DFT results

## chalcopyrite ZnSiN₂
BEEF-vdW results
c13: 150.1 GPa
c33: 280.9 GPa
c44: 170.3 GPa
Poisson's ratio from the Hill-averaged bulk and shear moduli: 0.244
longitudinal sound speed in the polycrystalline material: 8.591 km s⁻¹
isotropic aggregate V_S: 5.002 km s⁻¹

## rhombohedral YAsO₃ (R3m)
PBEsol results
c13: 51.33 GPa
c33: 63.04 GPa
c44: 18.90 GPa
Poisson's ratio from the Hill-averaged bulk and shear moduli: 0.367
longitudinal sound speed in the polycrystalline material: 4.974 km s⁻¹
isotropic aggregate V_S: 2.280 km s⁻¹

## tetragonal InAl₃P₂Sb₂ (P4̄m2)
HSE06 results
c13: 49.11 GPa
c33: 99.37 GPa
c44: 46.63 GPa
Poisson's ratio from the Hill-averaged bulk and shear moduli: 0.265
Vickers hardness (empirical model): 5.579 GPa
longitudinal sound speed in the polycrystalline material: 5.370 km s⁻¹

## tetragonal La₂AsTe (P4/mmm)
N12 results
c13: 14.62 GPa
c33: 157.4 GPa
c44: 18.47 GPa
Poisson's ratio from the Hill-averaged bulk and shear moduli: 0.274
longitudinal sound speed in the polycrystalline material: 4.039 km s⁻¹
isotropic aggregate V_S: 2.255 km s⁻¹

## MgZnGeS4 (I-4)
PBEsol results
c13: 30.79 GPa
c33: 54.72 GPa
c44: 32.50 GPa
Poisson's ratio from the Hill-averaged bulk and shear moduli: 0.261
longitudinal sound speed in the polycrystalline material: 4.669 km s⁻¹
isotropic aggregate V_S: 2.656 km s⁻¹

## tetragonal MgInGaTe₄ (I4̄)
PBEsol results
c13: 21.51 GPa
c33: 41.04 GPa
c44: 20.63 GPa
Poisson's ratio from the Hill-averaged bulk and shear moduli: 0.269
longitudinal sound speed in the polycrystalline material: 3.028 km s⁻¹
isotropic aggregate V_S: 1.702 km s⁻¹

## CsRbMg2Sb2 (P4mm)
PBEsol results
c13: 11.94 GPa
c33: 26.60 GPa
c44: 8.24 GPa
Poisson's ratio from the Hill-averaged bulk and shear moduli: 0.242
longitudinal sound speed in the polycrystalline material: 3.003 km s⁻¹
isotropic aggregate V_S: 1.752 km s⁻¹

## tetragonal Al₂WMo (P4mm)
PBEsol results
c13: 135.0 GPa
c33: 281.9 GPa
c44: 138.1 GPa
directionally averaged bare plasma frequency: 4.462 eV
intraband plasma frequency ω_p (E ∥ ab): 4.897 eV
Drude ħω_p (c-axis component): 3.430 eV

## InAl4Sb5 (I-4)
PBEsol results
c13: 38.96 GPa
c33: 76.61 GPa
c44: 34.95 GPa
Poisson's ratio from the Hill-averaged bulk and shear moduli: 0.275
Vickers hardness (empirical model): 4.111 GPa
longitudinal sound speed in the polycrystalline material: 4.377 km s⁻¹

## tetragonal GaAl₄P₂As₃ (I4̄m2)
LDA results
c13: 58.58 GPa
c33: 122.8 GPa
c44: 58.96 GPa
Poisson's ratio from the Hill-averaged bulk and shear moduli: 0.258
Vickers hardness (empirical model): 6.978 GPa
longitudinal sound speed in the polycrystalline material: 6.254 km s⁻¹

## hexagonal MgGeS₂ (P6₃mc)
rVV10 results
c13: 21.62 GPa
c33: 81.37 GPa
c44: 5.01 GPa
Poisson's ratio from the Hill-averaged bulk and shear moduli: 0.397

## rhombohedral BiGaF₆ (R3̄)
PBEsol results
c13: 13.23 GPa
c33: 54.63 GPa
c44: 33.29 GPa
Poisson's ratio from the Hill-averaged bulk and shear moduli: 0.013
longitudinal sound speed in the polycrystalline material: 2.698 km s⁻¹
isotropic aggregate V_S: 1.895 km s⁻¹

## BaCaMg (I4mm)
PBEsol results
c13: 14.80 GPa
c33: 23.06 GPa
c44: 15.92 GPa
directionally averaged bare plasma frequency: 3.141 eV
intraband plasma frequency ω_p (E ∥ ab): 3.223 eV
Drude ħω_p (c-axis component): 2.971 eV

## K2TeCl4 (I4/mmm)
BEEF-vdW results
c13: 5.16 GPa
c33: 21.23 GPa
c44: 3.94 GPa
Poisson's ratio from the Hill-averaged bulk and shear moduli: 0.296
longitudinal sound speed in the polycrystalline material: 2.866 km s⁻¹
isotropic aggregate V_S: 1.542 km s⁻¹

## tetragonal ZrRuZn₂ (P4/mmm)
PBEsol results
c13: 104.3 GPa
c33: 205.8 GPa
c44: 68.56 GPa
directionally averaged bare plasma frequency: 5.827 eV
intraband plasma frequency ω_p (E ∥ ab): 6.274 eV
Drude ħω_p (c-axis component): 4.809 eV

## tetragonal Sr₃Co₂O₆ (I4/mmm)
PBEsol results
c13: 73.87 GPa
c33: 198.8 GPa
c44: 62.07 GPa
largest on-site spin moment: 1.831 μ_B
Poisson's ratio from the Hill-averaged bulk and shear moduli: 0.267
longitudinal sound speed in the polycrystalline material: 6.193 km s⁻¹